Computed values

A Zr-for-Hf substitution complexed with a F-for-O substitution (ZrHf–FO) in ferroelectric orthorhombic HfO<sub>2</sub> (charge 0, spin 1/2, on the O site with 3 Hf at a mean 2.10 Å, about C1 symmetry, nucleus: Hf with 7 O at 2.05 to 2.20 Å, 3.35 Å from the atom with the most spin) was studied in PBEsol on HSE06 geometries (remark: hardly checked against measurements for such a metal; the electron may be partly the host's own; the isotropic part lacks core polarization), where its Hf-177 isotropic HFCC equals -4.33 MHz and its ¹⁷⁷Hf anisotropic hyperfine parameter b (A∥ = a + 2b) equals 1.54 MHz.